Simulation summary

PBEsol run on BaKP in F-43m, ε_biax = -2.4% in the (110) plane finished: computed smallest direct gap = 1.210 eV
TASK run on In4Au3AgO8 in R-3m finished: computed smallest direct gap = 1.250 eV
SOGGA run on Sn3HfS6Se2 in P3m1, ε_biax = +1.5% in the (10-10) plane finished: computed smallest direct gap = 0.912 eV
LDA run on AlGa7Te2Se6 in P3m1, under an applied pressure of 6 GPa finished: computed smallest direct gap = 0.704 eV
HSE06 run on V2Ag3LiK2O8 in P-4, ε_biax = -2% in the (001) plane finished: computed smallest direct gap = 3.324 eV
HSE06 run on ZrSnS4 in Imm2, on the lattice of ZrSnSe4 finished: computed smallest direct gap = 2.080 eV
HSE06 run on GaIn2N3 in Immm finished: computed smallest direct gap = 1.634 eV
r2SCAN+rVV10 run on C10H10F6ClN2P in C2/m, shear strain of +1.5% between the [100] and [010] directions (remark: doubtful: the differences between the cells may be largely numerical noise or rounding) finished: computed smallest direct gap = 4.549 eV
HSE06+D3(BJ) run on C10H8Br2Cl2N2Pd in P-1 finished: computed smallest direct gap = 4.219 eV
HSEsol run on W2S2SeTe, 2D sheet finished: computed smallest direct gap = 1.877 eV
M06-2X run on Ca2Cs2AsSb in P4mm, in the unit cell of Cs2Sr2AsSb finished: computed smallest direct gap = 3.526 eV
HLE17 run on In7GaSe5S3 in P3m1 finished: computed smallest direct gap = 0.862 eV
r2SCAN run on AlGa4In3As8 in Pm, ε_biax = -1% in the (010) plane finished: computed smallest direct gap = 0.416 eV
GLLB-SC run on HfAg3NaTe4 in P-43m finished: computed smallest direct gap = 3.105 eV
RS-DDH run on Pb2Ba7Li2P12O40 in P-1 finished: computed smallest direct gap = 7.579 eV
HSE06+D3 run on PoBiBr in P3m1, ε = +3% along [11-20], all other strain components zero finished: computed smallest direct gap = 1.195 eV, median energy of optical transitions = 3.852 eV, strain-induced change in total energy = 3.897 meV atom⁻¹, tension-positive uniaxial stress = 1.412 GPa
revPBE0 run on Al2In3Sb3As2 in Cm finished: computed smallest direct gap = 1.455 eV
HSE06+D3(BJ) run on C6H4N2Se in P21/c, under an applied pressure of 1.5 GPa finished: computed smallest direct gap = 4.196 eV
rev-vdW-DF2 run on Ga7InSe7S in P3m1, under biaxial strain of +3% in the (0001) plane, other dimensions fixed finished: computed smallest direct gap = 0.201 eV
HSE06 run on Sn2SeTe in Pmn21, ε = +2.4% along [100], all other strain components zero finished: computed smallest direct gap = 1.150 eV
HSE06 run on Cu2Ba2STeF2 in P4mm finished: computed smallest direct gap = 2.383 eV
PBEsol run on MgCs2ClI3 in Immm finished: computed smallest direct gap = 3.276 eV
TPSSh run on C6H12N4O8Si in P-1 finished: computed smallest direct gap = 4.440 eV
WC run on RbAlP in C2/m finished: computed smallest direct gap = 1.111 eV